First-principles data

polar orthorhombic ZrO2 (space group 29) with cation-site Al at 6.25% and compensating O vacancies on 1.56% of the O sublattice, ε_biax = +2%, (111) film, one Zr30Al2O63 SQS, monodomain, axes: 1 long, 3 along P (P = 0 in fluorite) by GGA-PBEsol (remark: not checked against measurements; functionals disagree widely) => effective thin-film piezoelectric coefficient d33,f (substrate-clamped, along the surface normal) 3.13 pm/V
Ti-substituted Pca2₁ ZrO2, 12.5% of cation sites, ε_biax = -2%, (001) film, one Zr28Ti4O64 SQS, monodomain, axes: 1 long, 3 along P (P = 0 in fluorite) by r²SCAN (remark: not checked against measurements) => effective thin-film piezoelectric coefficient d33,f (substrate-clamped, along the surface normal) -3.91 pm/V
Ti-substituted Pca2₁ Hf0.5Zr0.5O2, 6.25% of cation sites, ε_biax = +1%, (111) film, one Hf15Zr15Ti2O64 SQS, monodomain, axes: 1 long, 3 along P (P = 0 in fluorite) by r²SCAN (remark: not checked against measurements) => effective thin-film piezoelectric coefficient d33,f (substrate-clamped, along the surface normal) -2.53 pm/V
wurtzite GaN with Sc on 16.7% of the cation sites, (0001) film at -2% biaxial strain, one quasi-random Ga40Sc8N48 cell, single domain by r²SCAN (remark: the same calculation in r2SCAN+rVV10 missed its lab check) => effective thin-film piezoelectric coefficient d33,f (substrate-clamped, along the surface normal) 2.00 pm/V
Sn-substituted Pca2₁ HfO2, 6.25% of cation sites, ε_biax = -2%, (111) film, one Hf30Sn2O64 SQS, monodomain, axes: 1 long, 3 along P (P = 0 in fluorite) by r²SCAN (remark: not checked against measurements) => effective thin-film piezoelectric coefficient d33,f (substrate-clamped, along the surface normal) -2.80 pm/V
polar orthorhombic (Pca21) HfO2 with Sr on 6.25% of the cation sites and compensating vacancies on 3.12% of the O sites, (001) film at +2% biaxial strain, one quasi-random Hf30Sr2O62 cell, single domain, axis 1 the long one and 3 along the polarization as counted from fluorite by r²SCAN (remark: not checked against measurements) => effective thin-film piezoelectric coefficient d33,f (substrate-clamped, along the surface normal) -6.44 pm/V
polar orthorhombic ZrO2 (space group 29) with cation-site Ba at 3.12% and compensating O vacancies on 1.56% of the O sublattice, ε_biax = -2%, (001) film, one Zr31BaO63 SQS, monodomain, axes: 1 long, 3 along P (P = 0 in fluorite) by r²SCAN+rVV10 (remark: not checked against measurements; functionals disagree widely) => effective thin-film piezoelectric coefficient d33,f (substrate-clamped, along the surface normal) -2.80 pm/V
polar orthorhombic Hf0.5Zr0.5O2 (space group 29) with cation-site Dy at 18.8% and compensating O vacancies on 4.69% of the O sublattice, mechanically free, single Hf13Zr13Dy6O61 SQS, monodomain, long axis as 1, polarization as 3, sign of P taken from the fluorite reference by r²SCAN+rVV10 (remark: not checked against measurements; the polar phase is strongly distorted; a more distorted form of the stress-free polar phase is lower; functionals disagree widely) => effective piezoelectric coefficient d33,f of a clamped film along c -0.36 pm/V
w-Al0.67Sc0.33N:La with La at 8.33% of cation sites, (0001) film, -2% biaxial strain, one Al28Sc16La4N48 SQS, single-domain by r²SCAN (remark: the same calculation in r2SCAN+rVV10 missed its lab check) => effective thin-film piezoelectric coefficient d33,f (substrate-clamped, along the surface normal) 7.63 pm/V
Ge-substituted Pca2₁ ZrO2, 9.38% of cation sites, mechanically free, single Zr29Ge3O64 SQS, monodomain, long axis as 1, polarization as 3, sign of P taken from the fluorite reference by HSE (remark: not checked against measurements; the polar phase is strongly distorted) => effective piezoelectric coefficient d33,f of a clamped film along c -8.21 pm/V
wurtzite AlN with Sc on 8.33% of the cation sites, (0001) film at -1% biaxial strain, one quasi-random Al44Sc4N48 cell, single domain by GGA-PBEsol (remark: not checked against measurements) => effective thin-film piezoelectric coefficient d33,f (substrate-clamped, along the surface normal) 4.80 pm/V
polar orthorhombic (Pca21) Hf0.5Zr0.5O2 with Be on 3.12% of the cation sites and compensating vacancies on 1.56% of the O sites, (111) film at +2% biaxial strain, one quasi-random Zr16Hf15BeO63 cell, single domain, axis 1 the long one and 3 along the polarization as counted from fluorite by GGA-PBEsol (remark: not checked against measurements) => effective thin-film piezoelectric coefficient d33,f (substrate-clamped, along the surface normal) 3.16 pm/V
Pca2₁ Hf0.5Zr0.5O2 with 12.5% Al on cation sites and 6.25% F on anion sites, mechanically free, single Hf14Zr14Al4O60F4 SQS, monodomain, long axis as 1, polarization as 3, sign of P taken from the fluorite reference by r²SCAN (remark: not checked against measurements; a more distorted form of the stress-free polar phase is lower) => effective piezoelectric coefficient d33,f of a clamped film along c -5.27 pm/V
polar orthorhombic (Pca21) HfO2 with Ca on 6.25% of the cation sites and compensating vacancies on 3.12% of the O sites, (111) film at +2% biaxial strain, one quasi-random Hf30Ca2O62 cell, single domain, axis 1 the long one and 3 along the polarization as counted from fluorite by r²SCAN+rVV10 (remark: not checked against measurements) => effective thin-film piezoelectric coefficient d33,f (substrate-clamped, along the surface normal) 2.31 pm/V
polar orthorhombic ZrO2 (space group 29) with cation-site Y at 6.25% and compensating O vacancies on 1.56% of the O sublattice, ε_biax = +2%, (001) film, one Zr30Y2O63 SQS, monodomain, axes: 1 long, 3 along P (P = 0 in fluorite) by GGA-PBEsol (remark: not checked against measurements) => effective thin-film piezoelectric coefficient d33,f (substrate-clamped, along the surface normal) -6.10 pm/V
polar orthorhombic Hf0.5Zr0.5O2 (space group 29) with cation-site Y at 6.25% and compensating O vacancies on 1.56% of the O sublattice, ε_biax = -3%, (111) film, one Hf15Zr15Y2O63 SQS, monodomain, axes: 1 long, 3 along P (P = 0 in fluorite) by GGA-PBEsol (remark: not checked against measurements) => effective thin-film piezoelectric coefficient d33,f (substrate-clamped, along the surface normal) -4.82 pm/V